bare (110)-oriented tungsten surface, surface W atom (bonded to 10 W, and to O of the adsorbate; level with the adsorbate-free surface's top heavy atom; one of 2 alike) beside reacted MoOCl4 (split into Cl2Mo (on W), O (on W) and 2 × Cl (on W)), surface coverage 0.88 nm⁻²; RPBE ΔSCF on r²SCAN+rVV10 geometries (remark: its lab check passed, but had no case like this; other products may be lower); binding energy Eb of the tungsten 4f7/2 level with respect to the Fermi energy after calibration to one experimental line 31.41 eV; binding energy offset of the tungsten 4f7/2 photoemission peak from the substrate's own peak 0.02 eV